Calculations on a 2D slab of 4H-niobium diselenide (space group #187) (4 layers) with rev-vdW-DF2 yield a mean density of states in a window of roughly ±0.2 eV centred on EF of 0.875 states/eV per atom.